Computed values

Compound & Space group & System & Functional & Remark & Result \\
\hline
cubic BP & #216 & 30° Shockley partial, Burgers vector 1/6⟨112⟩, line along ⟨110⟩, glide plane (111), core structure: shuffle set, without the glide set's core column, dipole array with cores 15 Å apart & r2SCAN & this method missed its lab check; the structures' cores lie at unlike spacings & E$_{core}$ − E$_{core}$(lowest structure in r2SCAN), B/P core average 0.701 eV/Å \\
cubic ZnSe & #216 & perfect screw dislocation, Burgers vector 1/2⟨110⟩, line along ⟨110⟩, core structure: shuffle set, in the middle of a six-membered ring, dipole array with cores 20 Å apart & HSE06 on r2SCAN geometries & the same calculation in r2SCAN missed its lab check & relative core energy ΔE$_{core}$ (vs the r2SCAN ground-state core) 0.003 eV/Å \\
cubic Ge & #227 & perfect 60° dislocation, Burgers vector 1/2⟨110⟩, line along ⟨110⟩, glide plane (111), core structure: glide set, with a 5/7 ring and a single period, dipole array with cores 20 Å apart & dielectric-dependent r2SCAN hybrid on r2SCAN geometries & the same calculation in r2SCAN missed its lab check; the cell has little or no gap, so it may not be converged; depends a little on where the elastic correction puts the line; the structures' cores lie at unlike spacings & relative core energy ΔE$_{core}$ (vs the r2SCAN ground-state core) 0.093 eV/Å \\
cubic CdTe & #216 & perfect 60° dislocation, Burgers vector 1/2⟨110⟩, line along ⟨110⟩, glide plane (111), core structure: glide set, with a 5/7 ring and a single period, dipole array with cores 22 Å apart & dielectric-dependent r2SCAN hybrid on r2SCAN geometries & the same calculation in r2SCAN missed its lab check; depends a little on where the elastic correction puts the line; the structures' cores lie at unlike spacings & E$_{core}$ − E$_{core}$(lowest structure in r2SCAN), Cd/Te core average 0.040 eV/Å \\
AlN & P63mc & threading edge (a-type) dislocation, Burgers vector 1/3⟨11-20⟩, line along [0001], glide plane (1-100), core structure: 5/7 ring, dipole array with cores 18 Å apart & dielectric-dependent r2SCAN hybrid on r2SCAN geometries & the same calculation in r2SCAN missed its lab check; depends a little on where the elastic correction puts the line; microscopy shows another core structure; its two lowest structures tie in other cells; the structures' cores lie at unlike spacings & relative core energy ΔE$_{core}$ (vs the r2SCAN ground-state core) 0.336 eV/Å \\
InN & P63mc & threading edge (a-type) dislocation, Burgers vector 1/3⟨11-20⟩, line along [0001], glide plane (1-100), core structure: 4 ring, dipole array with cores 20 Å apart & LAK on r2SCAN geometries & the same calculation in r2SCAN missed its lab check; the cell has little or no gap, so it may not be converged & relative core energy ΔE$_{core}$ (vs the r2SCAN ground-state core) 0.025 eV/Å \\
AlP & F-43m & 90° Shockley partial, Burgers vector 1/6⟨112⟩, line along ⟨110⟩, glide plane (111), core structure: glide set, with the single-period reconstruction, dipole array with cores 19 Å apart & r2SCAN & this method missed its lab check; the cell has little or no gap, so it may not be converged & E$_{core}$ − E$_{core}$(lowest structure in r2SCAN), Al/P core average 0.044 eV/Å \\
Si & Fd-3m & Frank partial of vacancy type, Burgers vector 1/3⟨111⟩, line along ⟨110⟩, fault plane (111), core structure: 5/7 ring, with every atom fourfold, dipole array with cores 16 Å apart & dielectric-dependent r2SCAN hybrid on r2SCAN geometries & the same calculation in r2SCAN missed its lab check; the structures' cores lie at unlike spacings & relative core energy ΔE$_{core}$ (vs the r2SCAN ground-state core) 0.074 eV/Å \\
cubic ZnS & #216 & 90° Shockley partial, Burgers vector 1/6⟨112⟩, line along ⟨110⟩, glide plane (111), core structure: glide set, unreconstructed, dipole array with cores 18 Å apart & HSE06 on r2SCAN geometries & the same calculation in r2SCAN missed its lab check & E$_{core}$ − E$_{core}$(lowest structure in r2SCAN), S/Zn core average 0.007 eV/Å \\
cubic SiC & #216 & perfect screw dislocation, Burgers vector 1/2⟨110⟩, line along ⟨110⟩, core structure: shuffle set, in the middle of a six-membered ring, dipole array with cores 15 Å apart & HSE06 on r2SCAN geometries & the same calculation in r2SCAN missed its lab check; the lowest core is split in two, so its energy depends on the cell & relative core energy ΔE$_{core}$ (vs the r2SCAN ground-state core) 0.246 eV/Å \\
cubic C & #227 & Frank partial of vacancy type, Burgers vector 1/3⟨111⟩, line along ⟨110⟩, fault plane (111), core structure: 5/7 ring, with every atom fourfold, dipole array with cores 11 Å apart & dielectric-dependent r2SCAN hybrid on r2SCAN geometries & the same calculation in r2SCAN missed its lab check; the structures' cores lie at unlike spacings & relative core energy ΔE$_{core}$ (vs the r2SCAN ground-state core) 0.263 eV/Å \\